Computed values

zinc-blende boron phosphide in F4̄3m, #216, F at the P position by r²SCAN → nearest-neighbour F–B distance, charge state -1 1.42 Å, distance of the F atom from the lattice site, charge -1 0.61 Å